Calculated properties

formula	space group	case	method	remark	energy of formation [eV]
TaNb3C4	Pm-3m	neutral C vacancy (next to 4 Nb and 2 Ta), 32-atom cell, from the pure elements	SevenNet-0 (machine-learned potential)	-	0.26
NbHf₄C₂N₃	#107	V_Nb⁰, 50-atom cell, from the pure elements	GGA-PBEsol	doubtful	4.69
W₂SSeTe₂	#156	V_W⁰ (next to 3 S and 3 Se), 24-atom cell, from the pure elements	PET-OMat-S (machine-learned potential)	doubtful: it includes the strain energy of another functional's geometry	4.32
BaO₂	#64	V_O⁰ (site 2 of 2), 24-atom cell, O-rich	r²SCAN	-	0.93
Ti2CuAl3	R-3m	neutral Ti-on-Cu antisite, 48-atom cell, from the pure elements	GGA-PBEsol	-	1.20
Mo₅Ta₃	#107	Mo_Ta⁰ (next to 10 Mo and 4 Ta), 32-atom cell, Mo-rich	GGA-PBEsol	-	-0.36
RbCuCl3	I4/mmm	neutral Cl-on-Cu antisite (4-fold site), 30-atom cell, from the pure elements	LDA	doubtful: it includes the strain energy of another functional's geometry	1.37
SnGe₄S₂Te₃	#8	S_Ge⁰ (site 1 of 4), 30-atom cell, from the pure elements	LDA	-	1.01
Be2La2O5	C2/c	neutral O vacancy (site 3 of 4), 36-atom cell, from the pure elements	GGA-PBEsol	-	6.59
Pt₅Ba₈	#38	V_Ba⁰ (9-fold site), 26-atom cell, Pt-rich	rev-vdW-DF2	doubtful: it includes the strain energy of another functional's geometry	0.78
Rh₃CaO₄	#223	V_Rh⁰, 32-atom cell, from the pure elements	revTPSS	doubtful: it includes the strain energy of another functional's geometry	1.12
Al₁₂Mo	#204	Al_Mo⁰, 52-atom cell, Mo-rich	r²SCAN	-	2.37
Al₅Cu₃NiCo	#99	Al_Co⁰, 40-atom cell, from the pure elements	r²SCAN+rVV10	-	2.27
AuNi₃La₂As₄	#115	Hᵢ⁰, 30-atom cell, from the pure elements	r²SCAN	-	0.28
ZrFe₂O₅	#63	V_O⁰ (next to 3 Fe and 1 Zr), 48-atom cell, from the pure elements	GGA-PBEsol	doubtful	3.09
CuPt₃Sc₂Si₄	#115	Si_Pt⁰ (5-fold site), 40-atom cell, from the pure elements	r²SCAN	-	2.36